{"formula": "DyCo2NiB2", "sg": "Cmmm, No. 65", "xc": "r²SCAN", "formation enthalpy [eV atom⁻¹]": -0.5}